DFT results

With DFT-PBEsol, we obtain for the band of the Si-Si stretch of SiH2 bonded to Si (one mode per cell) at the reacting site after the step Si2H6(g) → Si2H5* + H* (at the two atoms of one dimer (bare Si and bare Si)) on pristine Si(001)(2×1) (cell area 2.4 nm²) (remark: the product may have lower forms) a d_avg of the bonds involved in the stretching mode of 2.348 Å.

Calculations on a C atom (bonded to 3 Si at 1.78 to 1.79 Å; 2.1 Å from the defect's centre; 6.0 Å into the 4H-SiC from the interface at the C face (000-1) of 4H-SiC) at a Si vacancy (charge -3; spin moment 1 μB; 3.9 Å into the 4H-SiC from the interface at the C face (000-1) of 4H-SiC) in a stack of polar-face SiO2/4H-SiC interface model 4 with PBEsol ΔSCF on HSE06 geometries (remark: atoms' shifts narrowly missed their lab check; one small model of the interface) yield a C 1s ΔBE, initial-state part (with defect minus without, same atom) of -2.56 eV and a final-state component of the C 1s CLS vs. the same atom in the defect-free cell of -0.24 eV.

Calculations on an Al atom inserted into amorphous HfO2 (net charge +1, mean of the cells) with DD-PBE0 on r2SCAN geometries (remark: not checked against measurements; a learned potential made the glass; charge or spin leaves the guest in some cells; may be too low, as a lower state was found; a lower path may be missing) yield a barrier for 10 Å migration out of its deepest site of 3.81 eV.

Calculations on MoO2Br2 adsorbed on a full inhibitor layer of bis(dimethylamino)dimethylsilane (bound by SiMe2(NMe2)2 → SiC4H12N* + C2H6N*; 1.1 per nm²), less one molecule per cell, on TiN(100) (clean surface) (1.78 nm² supercell) with transition-state theory on rev-vdW-DF2//r2SCAN+rVV10 (remark: not checked against measurements; its electronic state is in doubt; with estimated vibrations) yield an Ea(molecular desorption, 400 °C) in the Arrhenius rate law of 4.28 eV, a 250 °C rate constant for desorption as the intact molecule, as log10(k/s⁻¹) of -22.1, a 400 °C rate constant for desorption as the intact molecule, as log10(k/s⁻¹) of -12.9 and a 550 °C rate constant for desorption as the intact molecule, as log10(k/s⁻¹) of -7.1.

With optB88-vdW//rev-vdW-DF2, we obtain for the elementary step Rh(acac)(CO)2* → Rh(CO)2* + acac* over Rh(211) (acac: acetylacetonate) (remark: this method puts whole depositions too far uphill) a surface reaction energy ΔE, each adsorbate in its own cell of -0.22 eV.

With r2SCAN+rVV10, we obtain for Cu_3/β-Si3N4(10-10), NH2 density 4.5 nm⁻², NH density 4.5 nm⁻² (unreacted with the surface) (remark: this method missed its lab check; may include a change of the surface itself) an energy of the heaped or upright form less the flat-lying form of -0.02 eV.

Calculations on gaseous SnF2(NH2)2 (name: diamidodifluorotin) with ωB97M-V without VV10//ωB97X-D3(BJ) yield a magnitude of the dipole moment of 2.60 D.

With r2SCAN+rVV10, we obtain for a free-standing (010) film of 6 cation layers cut from non-polar orthorhombic (Pbcn) Hf0.5Zr0.5O2 (indexed on a 4.9 × 5.7 × 5.2 Å cell, Hf and Zr in alternate planes, bare) (remark: not checked against measurements) an effective coordination number (ECN) in cation layer 1, counting from the face with higher E_vac of 4.7, an effective coordination number (ECN) in cation layer 2, counting from the face with higher E_vac of 5.7, an effective coordination number (ECN) in cation layer 3, counting from the face with higher E_vac of 5.8, an effective coordination number (ECN) in cation layer 4, counting from the face with higher E_vac of 5.8, an effective coordination number (ECN) in cation layer 5, counting from the face with higher E_vac of 5.7 and an effective coordination number (ECN) in cation layer 6, counting from the face with higher E_vac of 4.7.

Calculations on SiO2 (space group P3121) (α-quartz structure, in compression along [0001], other stresses relaxed) with DFT (r2SCAN) (remark: past the first instability in r2SCAN) yield an elastic strain energy per atom under a compressive strain of 14% of 89.6 meV atom⁻¹, an elastic strain energy per atom under a compressive strain of 16% of 116.2 meV atom⁻¹, an elastic strain energy per atom under a compressive strain of 18% of 145.0 meV atom⁻¹, an elastic strain energy per atom under a compressive strain of 19% of 159.9 meV atom⁻¹, an elastic strain energy per atom under a compressive strain of 20% of 175.1 meV atom⁻¹ and an elastic strain energy per atom under a compressive strain of 22% of 206.0 meV atom⁻¹.

Calculations on the gas-phase dissociative electron attachment e⁻ + AlMe2(NH2) → AlMe2 + NH2⁻ with B2GP-PLYP-D3(BJ)//ωB97X-D3(BJ) (remark: not checked against measurements) yield an Eth (thermochemical, 0 K) of 4.01 eV.

Calculations on the reaction Ti(N(CH3)2)2(Cp)* → Ti(N(CH3)2)(Cp)* + N(CH3)2* on Si-terminated C54-TiSi2(111) with rev-vdW-DF2 (remark: this method missed its lab check) yield a barrier height from the adsorbed reactant to the transition state of 0.32 eV.

Calculations on a surface Lu vacancy on L1_2-Al3Lu(100) with Al/Lu termination (bulk-terminated, minimum-surface-energy termination) with RPBE + transition-state theory with r2SCAN vibrations (remark: the same calculation in r2SCAN missed its lab check on pure metals' adatoms; an unusually large prefactor, for which the harmonic approximation is untested) yield a log10 of the defect diffusion coefficient in cm²/s at 300 °C of -18.5, a log₁₀ δD (surface mass transport, cm³/s, 100 °C, stoichiometric) of -43.0, a log₁₀ δD (surface mass transport, cm³/s, 300 °C, stoichiometric) of -30.4 and a log₁₀ δD (surface mass transport, cm³/s, 400 °C, stoichiometric) of -26.9.